First-principles data

1. Sn8SSe6Te in Cmmm: PET-OMAD-S (machine-learned potential) (remark: without LO-TO splitting) maximum zone-center phonon frequency (no LO-TO splitting) 159 cm⁻¹